LDA predicts that Al2V2Re2O15 in R-3m has a formation energy from the elements of -2.43 eV atom⁻¹.

r²SCAN+rVV10 gives HfSnO4 in Cmmm a formation energy from the elements of -2.88 eV atom⁻¹.

r²SCAN+rVV10 gives iron pyrite (FeS2) a formation energy from the elements of -0.56 eV atom⁻¹. Experiment gives FeS2 (Pa-3) a formation enthalpy of -178.2 kJ/mol (pyrite, 298 K).

r2SCAN predicts that BaCa(OCN)4 in I-4 has a formation energy from the elements of -1.17 eV atom⁻¹.

HSE06 predicts that Ba3SrMg2Te2O12 in R3m has a formation energy from the elements of -2.33 eV atom⁻¹.

r2SCAN predicts that Rh2BeGe in Fm-3m has a formation energy from the elements of -0.59 eV atom⁻¹.

r2SCAN predicts that Ba2Y2Pd3Pt in Pmm2 has a formation energy from the elements of -0.81 eV atom⁻¹.

r2SCAN gives LuPaO4 in I41/amd a formation energy from the elements of -3.98 eV atom⁻¹.

r2SCAN gives KYS2 in R-3m a formation energy from the elements of -2.19 eV atom⁻¹.

r²SCAN+rVV10 predicts that RbCuCl2 in I4/mcm has a formation energy from the elements of -1.45 eV atom⁻¹.

r2SCAN gives Hg4SF6 in Fd-3m a formation energy from the elements of -1.38 eV atom⁻¹.

r²SCAN+D4 predicts that Cu3TaTe2Se2 in Cmm2 has a formation energy from the elements of -0.43 eV atom⁻¹.